DFT results

Q: What does DFT-r2SCAN give for BaAg6Se4 (I4/mmm)?
A: The real part of the dielectric constant at a wavelength of 633 nm is 10 and the imaginary part of the dielectric function at 633 nm is 6.7.

Task: estimate the DFT-r2SCAN result for Ni2Au3Zn4 (C2/m).
Answer: real part of the dielectric constant at a wavelength of 633 nm -8.1 and imaginary part of the dielectric function at 633 nm 16

Q: What does DFT-r2SCAN give for ScMoNi6 (Pmm2)?
A: The real part of the dielectric constant at a wavelength of 633 nm is -3.3 and the imaginary part of the dielectric function at 633 nm is 32.

Task: estimate the DFT-r2SCAN result for MgRhGa4 (Pmma).
Answer: real part of the dielectric constant at a wavelength of 633 nm 4.4 and imaginary part of the dielectric function at 633 nm 37

Task: estimate the DFT-r2SCAN result for ordered MgZr0.5Ti0.5 (P4mm).
Answer: real part of the dielectric constant at a wavelength of 633 nm -5.0 and imaginary part of the dielectric function at 633 nm 28

Task: estimate the DFT-r2SCAN result for Ni2Cu3 (R-3m).
Answer: real part of the dielectric constant at a wavelength of 633 nm -11 and imaginary part of the dielectric function at 633 nm 17

Task: estimate the DFT-r2SCAN result for ScCu5Ga2 (P4/mmm).
Answer: real part of the dielectric constant at a wavelength of 633 nm -6.6 and imaginary part of the dielectric function at 633 nm 12

Q: What does r2SCAN+rVV10 give for Ca2Bi4Sb (I4/mmm)?
A: The real part of the dielectric constant at a wavelength of 633 nm is -17 and the imaginary part of the dielectric function at 633 nm is 8.7.

Q: What does DFT-r2SCAN give for Mg3AuZn (Imma)?
A: The real part of the dielectric constant at a wavelength of 633 nm is -14 and the imaginary part of the dielectric function at 633 nm is 20.

Q: What does DFT-r2SCAN give for ZrPd9Cu2 (P4/mmm)?
A: The real part of the dielectric constant at a wavelength of 633 nm is -5.2 and the imaginary part of the dielectric function at 633 nm is 20.

Task: estimate the DFT-r2SCAN result for Li3Tl2 (R-3m).
Answer: real part of the dielectric constant at a wavelength of 633 nm -0.91 and imaginary part of the dielectric function at 633 nm 20

Task: estimate the DFT-r2SCAN result for CaRhIrAs2 (I-4m2).
Answer: real part of the dielectric constant at a wavelength of 633 nm 3.4 and imaginary part of the dielectric function at 633 nm 14

Task: estimate the DFT-r2SCAN result for Ti3Zn2Ga4 (C2/m).
Answer: real part of the dielectric constant at a wavelength of 633 nm 5.8 and imaginary part of the dielectric function at 633 nm 16

Task: estimate the DFT-r2SCAN result for Ca2HfPt4Si3 (P-4m2).
Answer: real part of the dielectric constant at a wavelength of 633 nm -0.04 and imaginary part of the dielectric function at 633 nm 13

Q: What does DFT-r2SCAN give for MgNb2Ru5B2 (P4/mbm)?
A: The real part of the dielectric constant at a wavelength of 633 nm is 14 and the imaginary part of the dielectric function at 633 nm is 30.

Q: What does DFT-r2SCAN give for Tb2Ni5C3 (P4/mbm)?
A: The real part of the dielectric constant at a wavelength of 633 nm is -3.0 and the imaginary part of the dielectric function at 633 nm is 14.

Task: estimate the DFT-r2SCAN result for ordered LaNi2Sb1.5As0.5 (P-4m2).
Answer: real part of the dielectric constant at a wavelength of 633 nm 2.2 and imaginary part of the dielectric function at 633 nm 17

Q: What does DFT-r2SCAN give for Ba2Zn2In (C2/m)?
A: The real part of the dielectric constant at a wavelength of 633 nm is 0.19 and the imaginary part of the dielectric function at 633 nm is 16.

Task: estimate the DFT-r2SCAN result for V3Pd2 (I4/mmm).
Answer: real part of the dielectric constant at a wavelength of 633 nm -0.63 and imaginary part of the dielectric function at 633 nm 32

Q: What does DFT-r2SCAN give for Y3Cu2Ag (P4/mmm)?
A: The real part of the dielectric constant at a wavelength of 633 nm is -3.5 and the imaginary part of the dielectric function at 633 nm is 6.4.

Q: What does r2SCAN+rVV10 give for Y6Sb2AsTe3 (C2/m)?
A: The real part of the dielectric constant at a wavelength of 633 nm is 6.2 and the imaginary part of the dielectric function at 633 nm is 4.3.

Task: estimate the DFT-r2SCAN result for La2Os2Ge2C (C2/m).
Answer: real part of the dielectric constant at a wavelength of 633 nm 7.9 and imaginary part of the dielectric function at 633 nm 15

Q: What does DFT-r2SCAN give for ScMgPdZn (F-43m)?
A: The real part of the dielectric constant at a wavelength of 633 nm is -5.2 and the imaginary part of the dielectric function at 633 nm is 5.3.

Task: estimate the DFT-r2SCAN result for La8PtAg2 (C2/m).
Answer: real part of the dielectric constant at a wavelength of 633 nm -13 and imaginary part of the dielectric function at 633 nm 22

Q: What does DFT-r2SCAN give for Ta5NbMn4 (P4/mmm)?
A: The real part of the dielectric constant at a wavelength of 633 nm is 9.8 and the imaginary part of the dielectric function at 633 nm is 31.

Q: What does DFT-r2SCAN give for Mg8Ag2In (C2/m)?
A: The real part of the dielectric constant at a wavelength of 633 nm is -27 and the imaginary part of the dielectric function at 633 nm is 16.

Q: What does DFT-r2SCAN give for Mn3FeIr4 (Pmmm)?
A: The real part of the dielectric constant at a wavelength of 633 nm is 9.0 and the imaginary part of the dielectric function at 633 nm is 48.

Q: What does DFT-r2SCAN give for LaTi2Al20 (Fd-3m)?
A: The real part of the dielectric constant at a wavelength of 633 nm is -19 and the imaginary part of the dielectric function at 633 nm is 27.

Task: estimate the r2SCAN+rVV10 result for La3SbPO (P2_1/m).
Answer: real part of the dielectric constant at a wavelength of 633 nm 7.7 and imaginary part of the dielectric function at 633 nm 5.5

Q: What does r2SCAN+rVV10 give for Ba2Au2P (C2/m)?
A: The real part of the dielectric constant at a wavelength of 633 nm is 6.1 and the imaginary part of the dielectric function at 633 nm is 12.

Q: What does DFT-r2SCAN give for Zr3Pd7 (C2/m)?
A: The real part of the dielectric constant at a wavelength of 633 nm is 11 and the imaginary part of the dielectric function at 633 nm is 22.

Q: What does r2SCAN+rVV10 give for HfNTe (Pmmn)?
A: The real part of the dielectric constant at a wavelength of 633 nm is 0.46 and the imaginary part of the dielectric function at 633 nm is 0.74.